Computed values

BaHfSb2 in R-3m, on the lattice of BaHfAs2
functional: r2SCAN meta-GGA
min. optical phonon freq. at Γ (imag. as negative): 112.3 1/cm

Cr2Co in Fd-3m, biaxial ε∥ = -1.5%, (111) plane
functional: DFT (PBEsol)
min. optical phonon freq. at Γ (imag. as negative): 137.4 1/cm

Ag2In2SeSTe2 in P1
functional: r2SCAN meta-GGA
min. optical phonon freq. at Γ (imag. as negative): 27.04 1/cm

GeInSbSe in P3m1, in the unit cell of GeGaSbSe
functional: SevenNet-l3i5+D3(BJ) (machine-learned potential)
min. optical phonon freq. at Γ (imag. as negative): 23.92 1/cm

RbNaMgO2 in C2/c, at 5 gigapascals
functional: r2SCAN meta-GGA
min. optical phonon freq. at Γ (imag. as negative): 69.16 1/cm
mean clamped-ion dielectric constant: 2.849
isotropically averaged refractive index n(λ → ∞): 1.688

La2AuCu in P4/mmm
functional: PET-OMat-S (machine-learned potential)
min. optical phonon freq. at Γ (imag. as negative): 50.11 1/cm

AuSi in Pnma, in the unit cell of AuAl
functional: SevenNet-0 (machine-learned potential)
remark: doubtful: it relaxed to a cell whose proportions differ from the given one's by over 8%
min. optical phonon freq. at Γ (imag. as negative): -28.06 1/cm

TaNiSi in F-43m, -2% biaxial strain in the (001) plane
functional: r2SCAN meta-GGA
min. optical phonon freq. at Γ (imag. as negative): 232.2 1/cm

NbAu2 in I4/mmm
functional: PET-OMAD-S (machine-learned potential)
min. optical phonon freq. at Γ (imag. as negative): 134.2 1/cm

Ga2NAs in P-4m2, in the unit cell of Ga2NP
functional: r2SCAN meta-GGA
min. optical phonon freq. at Γ (imag. as negative): 59.92 1/cm

K2PdH2 in I4/mmm
functional: DFT-LDA
min. optical phonon freq. at Γ (imag. as negative): 84.15 1/cm

Nb2AlC in R3m
functional: r2SCAN meta-GGA
min. optical phonon freq. at Γ (imag. as negative): 179.0 1/cm